{"compound": "C11b WSi2 with Sb substituted on Si sites at the (114)[1-10] symmetric tilt grain boundary", "system": "substituting for Si 3.1 Å from the boundary plane, one solute atom per 0.82 nm²", "method": "r2SCAN", "remark": "not checked against measurements", "segregation energy from a substitutional site in bulk WSi2 (negative if bound) [eV]": -0.20}